[r2SCAN+rVV10] Si32.9Zr6.3O26.2N34.7 glass (remark: a learned potential made the glass; this method failed its lab check; its conductivities tend to be low): Allen–Feldman thermal conductivity κ_AF at T = 100 K = 0.417 W/(m K), Allen–Feldman thermal conductivity κ_AF at T = 150 K = 0.629 W/(m K), Allen–Feldman thermal conductivity κ_AF at T = 200 K = 0.789 W/(m K), Allen–Feldman thermal conductivity κ_AF at T = 250 K = 0.909 W/(m K), Allen–Feldman thermal conductivity κ_AF at T = 400 K = 1.13 W/(m K), Allen–Feldman thermal conductivity κ_AF at T = 500 K = 1.20 W/(m K)
[r2SCAN+rVV10] amorphous Sb25Si20Ge13Se42 (remark: a learned potential made the glass; this method failed its lab check; its conductivities tend to be low): Allen–Feldman thermal conductivity κ_AF at T = 600 K = 0.148 W/(m K)
[r2SCAN+rVV10] amorphous Ti36Ta26Y20Zr18 oxide (remark: a learned potential made the glass; this method failed its lab check; its conductivities tend to be low): Allen–Feldman thermal conductivity κ_AF at T = 100 K = 0.433 W/(m K), Allen–Feldman thermal conductivity κ_AF at T = 150 K = 0.619 W/(m K), Allen–Feldman thermal conductivity κ_AF at T = 200 K = 0.756 W/(m K), Allen–Feldman thermal conductivity κ_AF at T = 250 K = 0.855 W/(m K), Allen–Feldman thermal conductivity κ_AF at T = 400 K = 1.02 W/(m K), Allen–Feldman thermal conductivity κ_AF at T = 500 K = 1.07 W/(m K)
[r2SCAN+rVV10] Hf15.7Ta15.1O69.2 glass (remark: a learned potential made the glass; this method failed its lab check; its conductivities tend to be low): Allen–Feldman thermal conductivity κ_AF at T = 100 K = 0.377 W/(m K), Allen–Feldman thermal conductivity κ_AF at T = 150 K = 0.515 W/(m K), Allen–Feldman thermal conductivity κ_AF at T = 200 K = 0.621 W/(m K), Allen–Feldman thermal conductivity κ_AF at T = 250 K = 0.701 W/(m K), Allen–Feldman thermal conductivity κ_AF at T = 400 K = 0.837 W/(m K), Allen–Feldman thermal conductivity κ_AF at T = 500 K = 0.882 W/(m K)